{"formula": "a-InGaZnO4 cooled at a rate of 270 × 10¹² K/s", "case": "O atom (bonded to 2 In and 2 Zn; 3.12 Å from the defect) at an O vacancy (charge 0; the missing O was bonded to 1 In and 2 Zn; nearest metals Zn at 1.4 Å, In at 1.7 Å, Zn at 1.8 Å, In at 3.2 Å and Zn at 3.5 Å)", "xc": "r²SCAN", "remark": "such values missed their lab check; a learned potential made the glass; the structure isn't a minimum in HSE06", "¹⁷O quadrupole coupling C_Q (eQV_zz/h) [MHz]": 3.23, "asymmetry parameter η of the electric field gradient tensor": 0.57}